{"formula": "TaWN2", "sg": "P3m1", "xc": "HSE06", "density of states within about 0.2 eV of the Fermi level [states/eV per atom]": 0.449}
{"formula": "In3GaTe4", "sg": "R-3m", "case": "(11-20) surface, 10.7 Å film", "xc": "r2SCAN", "work function [eV]": 4.4}